formula & system & theory & remark & molecular adsorption energy (negative if bound) [eV] \\
\hline
clean Ru(0001) & RuO4 adsorbed on a full inhibitor layer of butylamine (bound by BuNH2 → C4H10N* + ½ H2; 2.5 per nm²), less one molecule per cell,, 1.57 nm² supercell & r²SCAN+rVV10 & not checked against measurements; a better pose may have been missed; the adsorbed precursor has a lower state, perhaps behind a barrier & -5.04 \\